Compound & Symmetry & lab value & Theory & Remark & Result \\
\hline
Cr8AlIn & P-1 & - & MACE-MPA-0 (machine-learned potential) & not the ground state & compression modulus 160 GPa \\
PdAg & Pm-3m & - & HSE06 & - & calculated band-gap energy 0.00 eV \\
Al$_2$AuZr & P4/mmm & - & HSE06 & - & lowest zone-centre optic mode frequency (negative when imaginary) 87.87 1/cm \\
Si & Cmcm & Si (phase not stated): band gap 1.1 eV (indirect, bulk) & MS-PBEl & - & calculated band-gap energy 0.00 eV \\